GaBNP (No. 187), +0.5% biaxial strain in the (0001) plane / HSE06@PBE / calculated energy band gap: 1.4 eV